amorphous phase of InGaZnO4 (3 K/ps quench), O atom (bonded to 1 In, 1 Ga and 2 Zn; 3.09 Å from the defect) at an O vacancy holding two H (charge 0; as two H on metals; the missing O was bonded to 1 In, 1 Ga and 2 Zn; nearest metals Ga at 1.9 Å, Zn at 2.2 Å, In at 2.4 Å, Zn at 2.5 Å and Ga at 3.5 Å) / LAK on r²SCAN geometries (remark: such values missed their lab check; a learned potential made the glass) / ¹⁷O QCC (C_Q): 2.34 MHz
the aqueous conversion of [Zn(CH2N5)2(H2O)4] (octahedral, singlet, ligand bound by 2 ring N) to [Zn(CH2N5)2(H2O)2] (tetrahedral, singlet, ligand bound by 2 ring N), balanced by liquid water; ligand, in any protonation state: 5-aminotetrazolate / ωB97M-V/SMD//B3LYP-D4 with 12 explicit outer waters and a learned potential's vibrations (remark: not checked against measurements; unsure by about 10 kJ/mol) / ΔG° at 25 °C: 7.0 kJ mol⁻¹